First-principles data

Crystal, Space group, Case, Functional, Remark, Result
baddeleyite-type hafnium(IV) oxide, -, "N substitutional on O, charge -1, on the O site with 4 Hf at 2.14 to 2.25 Å, atom: Hf with 6 O at 2.06 to 2.26 Å and 1 N at 2.12 Å, 2.1 Å from the defect", HSE06 ΔSCF on r2SCAN geometries, "such values missed their lab check, which had only other elements; the frozen core may make Hf's shifts 10 to 20% too large", ΔBE(Hf 4f) vs. defect-free bulk -0.66 eV
V8O, P42/mnm, -, r2SCAN+rVV10//rev-vdW-DF2, not checked against measurements; open d shells are described poorly without a U, harmonic formation enthalpy at 298 K relative to solid V and gaseous O2 at 1 bar -0.556 eV per atom